{"compound": "Hf2NbTl", "space_group": "P4/mmm, #123", "system": "face: (1 1 0)", "method": "DFT-r2SCAN", "E_surf of the energetically most favourable (110) termination [J m⁻²]": 1.32, "work function Φ of the (110) surface (lowest-energy termination) [eV]": 4.24}
{"compound": "cobalt distannide", "space_group": "I4/mcm, #140", "system": "face: (1 1 0)", "method": "DFT-r2SCAN", "E_surf of the energetically most favourable (110) termination [J m⁻²]": 0.59}
{"compound": "Li2AuGe", "space_group": "F-43m, #216", "system": "face: (1 1 0)", "method": "r²SCAN+rVV10", "E_surf of the energetically most favourable (110) termination [J m⁻²]": 0.91, "work function Φ of the (110) surface (lowest-energy termination) [eV]": 3.96}